Calculated properties

compound, symmetry, theory, calculated bandgap energy [eV]
KCo2O4, P21/m, HSE06, 2.04
Co2FeGe2, P-6m2, r²SCAN, 0.00